Within DFT-PBEsol, the (110) surface of In5Sn6 [No. 12] (t_film = 16.2 Å) is found to have a surface energy of 0.4 J m⁻².
The (100) surface of USbS [No. 129] (t_film = 8.0 Å) was studied in DFT-PBEsol, where its surface energy equals 0.8 J m⁻².
Within DFT-PBEsol, the (010) surface of BaPb4Se5 [Immm] (6.2 Å film) is found to have a surface energy of 0.2 J m⁻².
The (001) surface of NbGe [No. 198] (t_film = 12.7 Å) was studied in r2SCAN+SOC, where its surface energy equals 1.8 J m⁻².
The (100) surface of SrCa2Pd2 [No. 127] (t_film = 3.9 Å) was studied in DFT-PBEsol, where its surface energy equals 0.7 J m⁻².
The (100) surface of ZrPdAg [No. 107] (t_film = 8.7 Å) was studied in hybrid DFT (HSE06) (remark: doubtful: it includes the strain energy of another functional's geometry), where its surface energy equals 2.0 J m⁻².
Within DFT (r2SCAN), the (010) surface of ordered In0.6Al0.4As0.8Sb0.2 [No. 44] (t_film = 4.3 Å) is found to have a surface energy of 0.5 J m⁻².
The (010) surface of TaPt5 [No. 65] (t_film = 5.9 Å) was studied in MACE-MPA-0 (machine-learned potential), where its surface energy equals 1.5 J m⁻².
Within AM05, the (001) surface of Rh6Zn5B [Immm] (6.1 Å film) (remark: doubtful: it includes the strain energy of another functional's geometry) is found to have a surface energy of 2.1 J m⁻².
The (110) surface of Au3Cu2Ge [No. 123] (t_film = 6.6 Å) was studied in DFT (r2SCAN), where its surface energy equals 1.0 J m⁻².
The (10-10) surface of BaMnP2Se8 [P-3] (10.5 Å film) was studied in WC (remark: doubtful: it includes the strain energy of another functional's geometry), where its surface energy equals 0.1 J m⁻².
Within hybrid DFT (HSE06), the (001) surface of Nb4SnSe8 [No. 216] (t_film = 10.5 Å) (remark: doubtful: it includes the strain energy of another functional's geometry) is found to have a surface energy of 0.1 J m⁻².
The (010) surface of Y2PdAuAl4 [No. 38] (t_film = 4.3 Å) was studied in WC (remark: doubtful: it includes the strain energy of another functional's geometry), where its surface energy equals 1.6 J m⁻².
Within PET-OMat-S (machine-learned potential), the (11-20) surface of Sr2CuO2Br [No. 166] (t_film = 6.0 Å) is found to have a surface energy of 0.6 J m⁻².
Within r2SCAN+D3(BJ)-ATM+SOC, the (110) surface of Ta3VW4 [No. 123] (t_film = 4.5 Å) (remark: doubtful: it includes the strain energy of another functional's geometry) is found to have a surface energy of 3.4 J m⁻².
Within DFT (r2SCAN), the (101) surface of CuGaAl [No. 129] (t_film = 9.9 Å) is found to have a surface energy of 1.3 J m⁻².
Within r2SCAN-L, the (110) surface of Li4IrO5 [No. 87] (t_film = 9.4 Å) (remark: doubtful: it includes the strain energy of another functional's geometry) is found to have a surface energy of 0.6 J m⁻².
The (010) surface of La2FeCoCGe2 [No. 8] (t_film = 6.0 Å) was studied in hybrid DFT (HSE06) (remark: doubtful: it includes the strain energy of another functional's geometry), where its surface energy equals 1.7 J m⁻².
The (001) surface of Pb2O3 (lead sesquioxide) [No. 14] (t_film = 10.8 Å) was studied in DFT (LDA) (remark: doubtful: it includes the strain energy of another functional's geometry), where its surface energy equals 0.8 J m⁻².
Within DFT-PBEsol, the (010) surface of Ca2PdCuAl4 [No. 38] (t_film = 4.2 Å) is found to have a surface energy of 1.2 J m⁻².
The (110) surface of MgSc5Zn4 [P4/mmm] (9.3 Å film) was studied in r2SCAN+D3(BJ)-ATM, where its surface energy equals 1.6 J m⁻².
The (0001) surface of ScAl2Si2 [No. 164] (t_film = 12.3 Å) was studied in rev-vdW-DF2 (remark: doubtful: it includes the strain energy of another functional's geometry), where its surface energy equals 1.1 J m⁻².
Within DFT (LDA), the (100) surface of BaNiGe [Pnma] (11.7 Å film) (remark: doubtful: it includes the strain energy of another functional's geometry) is found to have a surface energy of 0.8 J m⁻².
The (010) surface of In5Se [No. 8] (t_film = 3.8 Å) was studied in DFT-PBEsol (remark: doubtful: the cells may differ in a second way, such as a distortion that only some of them made, so their differences needn't come from the stated change), where its surface energy equals 0.4 J m⁻².